Calculated properties

| formula | space group | system | theory | substitution energy [eV] |
|---|---|---|---|---|
| monoclinic yttrium indium sulfide (Y4InS2) | #11 | In-site Sn, site fraction 1/4 | HSE | -0.53 |